Simulation summary

monoclinic Al3 Ga2 P4 Sb1 [No. 8] was studied in MS2 (remark: doubtful), where its CBM effective mass equals 0.37 m_0.